DFT results

Co₇Cs₁₆Li₁₆O₃₂S (space group P1, no. 1) | r²SCAN+U | bulk modulus: 39 GPa
B2 ZrCo (space group Pm-3m) | DFT (r2SCAN) | density: 7.54 g/cm³ | cohesive energy: 5.53 eV/atom | states at Fermi level: 0.52 per eV per atom; vs measured: density 7.7 g/cm³
SiZr₂ (space group I4/mcm, no. 140), (112)-oriented surface | DFT (r2SCAN) | work function: 3.29 eV
Al₇Sb₂Te₈ (space group P1, no. 1) | r²SCAN+rVV10 | calculated band gap: 1.53 eV
Ge₇Ir₂Pt (space group I4/mmm, no. 139) | DFT (r2SCAN) | density: 10.62 g/cm³ | energy above competing phases: 94 meV/atom | cohesive energy: 4.88 eV/atom | states at Fermi level: 0.31 per eV per atom
Pd₃Zn₁₀ (space group I-42m, no. 121) | DFT (r2SCAN) | bulk modulus: 121 GPa
ordered Sc₀.₅Al₀.₅HfN (space group P6₃/mmc, no. 194) | DFT (r2SCAN) | calculated band gap: 0.00 eV
O₁₉Ti₁₀ (space group C2/m, no. 12), (20-9)-oriented surface | DFT (PBEsol) | work function: 4.32 eV
wurtzite BeS (space group P6₃mc, no. 186) | DFT (r2SCAN) | formation energy: -1.21 eV per atom; vs measured: BeS (F-43m): formation enthalpy -234 kJ/mol (298 K)
Cu₆LiO₈ (space group P-1, no. 2) | DFT (r2SCAN) (remark: the magnetic order is undecided) | magnetic moment: 0.06 μB per atom
SbSn₄Te₂ (space group R-3m, no. 166) | r²SCAN+rVV10 | formation energy: -0.08 eV per atom
B₂Mg₃N₄ (space group Ccce, no. 68) | hybrid DFT (HSE06) | volume: 14.6 Å³ per atom
GaO (space group P-6m2, no. 187) | DD-r²SCANH with spin-orbit coupling | calculated band gap: 2.86 eV
La₄N₅Zr (space group C2/m, no. 12) | DFT (r2SCAN) | mean surface energy of the equilibrium shape: 0.80 J/m² | share of the equilibrium shape on its main form of face: 36 % | flatness of the equilibrium shape: 1 | elongation of the equilibrium shape: 1.12 | sphericity of the equilibrium shape: 0.90 | formation energy of a 5 nm particle: -1.484 eV per atom
BiPd₄Pt₄S (space group I4/mmm, no. 139) | DFT (r2SCAN) | volume: 16.9 Å³ per atom
CuO₆RuSr₂ (space group Cm, no. 8) | DFT (r2SCAN) | formation energy: -1.90 eV per atom
ordered CsIn₀.₅Al₀.₅F₃ (space group Fm-3m, no. 225) | DFT (r2SCAN) | hole self-trapping energy: 1.87 eV | depth of the self-trapped hole's level: 3.89 eV
BaF₆Pb₂ (space group P-3m1, no. 164) | PET-MAD corrected by r²SCAN+U, by classical dynamics | activation energy of F's diffusion in the perfect crystal, in dynamics under a potential corrected by DFT: 0.27 eV | log10 of F's tracer diffusion coefficient (or its upper limit) at 800 K in the perfect crystal, in dynamics under a potential corrected by DFT: -4.86 cm²/s | log ionic conductivity of F (or its upper limit) at 800 K in the perfect crystal: 0.25 log₁₀ of S/cm
Ag₃Te₄V (space group P-43m, no. 215) | r²SCAN+rVV10 | magnetic moment: 0.00 μB per atom
Ba₂O₃Sr (space group Immm, no. 71) | a search for hops corrected in HSE06 (with a learned potential, which alone relaxed some or all structures) | migration barrier for interstitial Cu along the easiest path, by HSE06: 0.48 eV
Al₂Hg₂S₅ (space group C2, no. 5) | hybrid DFT (HSE06) | calculated band gap: 2.72 eV
InSbTh₂ (space group Fm-3m, no. 225), (111)-oriented surface | r²SCAN+rVV10 | work function: 3.82 eV
ordered In₀.₅Ga₀.₅Sb₀.₅As₀.₅ (space group P3m1, no. 156) | r²SCAN+rVV10 | formation energy: -0.28 eV per atom
SbSn₂Te (space group R3m, no. 160) | r²SCAN+rVV10 | formation energy: -0.10 eV per atom
BaAg2HfS4 (space group I222) | DFT (r2SCAN) | volume: 25.3 Å³ per atom
PdRuF6 (space group R-3) | DFT (r2SCAN) | elongation of the equilibrium shape: 1.15 | flatness of the equilibrium shape: 1 | share of the equilibrium shape on its main form of face: 100 % | mean surface energy of the equilibrium shape: 0.35 J/m² | formation energy of a 5 nm particle: -1.743 eV per atom
ordered MgSe₀.₇₅S₀.₂₅ (space group Pm-3m, no. 221) | r²SCAN+rVV10 | density: 3.88 g/cm³ | energy above competing phases: 16 meV/atom | cohesive energy: 3.82 eV/atom
CaCoI₄SbSc₂ (space group R3m, no. 160) | r²SCAN+rVV10 | volume: 31.0 Å³ per atom
Ga₃IrRu₃Si₂ (space group I4mm, no. 107) | DFT (r2SCAN) | formation energy: -0.48 eV per atom
Pd3AuS4 (space group Pmmm), (011) surface, slab: large | DFT (r2SCAN) | adsorption energy of O by r2SCAN: 1.45 eV
As₂Pd₈Sc₂Si₃ (space group Cmce, no. 64) | DFT (r2SCAN) | formation energy: -0.84 eV per atom
Ca₄Nb₂O₉ (space group P2₁/c, no. 14) | DFT (r2SCAN) | calculated band gap: 3.57 eV